Simulation summary

cubic MgZn<sub>7</sub>Se<sub>8</sub> (#216), Bi at the Se position, ordered alloy, 16e site, CN = 4 (Zn), mean bond 2.47 Å, μ<sub>i</sub> set to the pure elemental phases by HSE (remark: not checked against measurements) => ΔH<sub>f</sub> (E<sub>F</sub> = E<sub>VBM</sub> + E<sub>g</sub>/2) 3.41 eV, energetically most favorable charge state, Fermi level halfway between VBM and CBM 0.00 e, E<sub>form</sub> at the VBM (q = +2) 2.44 eV, E<sub>form</sub> at the VBM (q = +1) 2.66 eV, E<sub>form</sub> at the VBM (q = 0) 3.41 eV, E<sub>form</sub> at the VBM (q = -1) 4.71 eV